DFT results

Crystal	Symmetry	Method	Density of states at the Fermi level [per eV per atom]
Na3PTe4	I-43m	r²SCAN+rVV10	0.048
DyIr2Si2	I4/mmm	DFT (r2SCAN)	0.36
Nb6MoCr	I4/mmm	DFT (r2SCAN)	0.99
SrCuSi3	I4mm	DFT (r2SCAN)	0.19
Hf2AuIn	P4/mmm	DFT (r2SCAN)	0.65
Cu5GaSi	Cmcm	DFT (r2SCAN)	0.24
L21 LaAg2In	-	DFT (r2SCAN)	0.36
Hf3NiIr2ZnAl2	Amm2	DFT (r2SCAN)	0.53
CuAm3GeS7	P63	DFT (r2SCAN)	0.42
Nb3Fe8Sn	P3m1	DFT (r2SCAN)	0.84
TaNbC2	R-3m	DFT (r2SCAN)	0.33
Sc2Pd8As	P4/mmm	DFT (r2SCAN)	0.21